Simulation summary

- amorphous SiO<sub>2</sub> surface with an OH density of 4.1 nm⁻², reaction O-H* + Ru(EtCp)2 → O-Ru(EtCp)* + EtCpH (Ru(EtCp)2 = bis(ethylcyclopentadienyl)ruthenium) at a full inhibitor layer of butyl(dimethylamino)dimethylsilane (bound by SiMe2(nBu)(NMe2) + H* → SiC6H15* + C2H7N; 2.1 per nm²), lateral cell area: 1.45 nm²: rev-vdW-DF2//r2SCAN+rVV10 (remark: not checked against measurements; an unconfirmed saddle; one patch of a glass that a learned potential made; the slab has a lower form) TS energy relative to separated reactants 1.97 eV, barrier height measured from the adsorbed state 2.65 eV
- bare Ru(0001), reaction [C6H6N]* + Ru(dmbd)(CO)3 → [C6H6N]Ru(dmbd)(CO)2* + CO (Ru(dmbd)(CO)3 = tricarbonyl(2,3-dimethylbutadiene)ruthenium) at a full inhibitor layer of aniline (bound by aniline → C6H6N* + ½ H2; 1.9 per nm²), 1.57 nm² cell: optB88-vdW//r2SCAN+rVV10 (remark: not checked against measurements; from a constrained structure, not a true saddle) TS energy relative to separated reactants -0.29 eV, barrier height measured from the adsorbed state 0.66 eV
- clean W(110), reaction HfI4 → HfI3* + I* at a full inhibitor layer of butanethiol (bound by BuSH → C4H9* + S* + ½ H2; 2.7 per nm²), less one molecule per cell,, lateral cell area: 1.48 nm²: r2SCAN+rVV10 (remark: not checked against measurements; from a constrained structure, not a true saddle; the inhibitors move aside, over an unknown barrier) TS energy relative to separated reactants -3.47 eV, barrier height measured from the adsorbed state 0.10 eV, ΔE<sub>TS</sub>, inhibited minus uninhibited surface, each at its best site 1.73 eV
- amorphous Al<sub>2</sub>O<sub>3</sub> surface with an OH density of 7.2 nm⁻², reaction [C5H7O2]* + Mo(MeCp)(CO)2(NO) → [C5H7O2]Mo(MeCp)(CO)(NO)* + CO (Mo(MeCp)(CO)2(NO) = dicarbonyl(methylcyclopentadienyl)(nitrosyl)molybdenum) at a full inhibitor layer of acetylacetone (enol) (bound by Hacac + OH* → C5H7O2* + H2O; 3.6 per nm²), less one molecule per cell,, lateral cell area: 1.11 nm²: rev-vdW-DF2//r2SCAN+rVV10 (remark: not checked against measurements; an unconfirmed saddle; one patch of a glass that a learned potential made; the slab has a lower form) TS energy relative to separated reactants 2.10 eV, barrier height measured from the adsorbed state 2.68 eV
- amorphous Si3N4 with 4.3 NH2 and 4.3 NH per nm², reaction [C5H7O2]* + MoCl5 → Cl* + [C5H7O2]MoCl4 at a full inhibitor layer of acetylacetone (enol) (bound by Hacac + NH2* → C5H7O2* + NH3; 3.4 per nm²), 1.16 nm² cell: r2SCAN+rVV10 (remark: not checked against measurements; a higher saddle may lie on the way; from a constrained structure, not a true saddle; its edge-sharing tetrahedra may be unusually reactive; one patch of a glass that a learned potential made; the slab has a lower form) TS energy relative to separated reactants 2.57 eV, barrier height measured from the adsorbed state 4.07 eV